Computed values

r²SCAN on HSE06 geometries predicts that the nitrogen–aluminum complex (NO–AlZr) in monoclinic ZrO2 (space group P21/c, #14) (charge +3, spin 1/2, on the O site with 3 Zr at a mean 2.09 Å, about C1 symmetry, nucleus: Zr with 7 O at 2.03 to 2.40 Å, 3.38 Å from the atom with the most spin) has a quadrupole interaction constant eQV_zz/h for zirconium-91 of -40.0 MHz and a ∫(ρ↑ − ρ↓) dV over the atom's Voronoi cell of 0.005 electrons.

DD-PBE0 on HSE06 geometries gives the tungsten–lanthanum complex (WHf–LaZr) in HfZrO4 (space group Pc, #7) (polar orthorhombic phase, Hf and Zr in alternate (001) planes, charge -1, spin 1, about C1 symmetry, nucleus: Zr with 7 O at 2.04 to 2.25 Å, 3.43 Å from the atom with the most spin) (remark: not checked against measurements; the sign means little, as η is near 1) a quadrupole interaction constant eQV_zz/h for zirconium-91 of 14.9 MHz.

HSE06 gives the zirconium–hafnium complex (ZrAl–HfAl) in alpha-Al2O3 (charge +1, spin 1/2, about C3 symmetry, nucleus: Zr with 6 O at 2.02 to 2.18 Å, part of the defect and with the most spin) (remark: not checked against measurements) a quadrupole interaction constant eQV_zz/h for zirconium-91 of -15.8 MHz and a η_Q of 0.00.

HSE06 predicts that Ta on Hf's site next to Zr on Hf's site in monoclinic HfO2 (space group P21/c) (charge -1, spin 1, about C1 symmetry, nucleus: Zr with 7 O at 2.06 to 2.29 Å, part of the defect, 3.33 Å from the atom with the most spin) (remark: not checked against measurements) has a quadrupole interaction constant eQV_zz/h for zirconium-91 of -15.9 MHz and a η_Q of 0.55.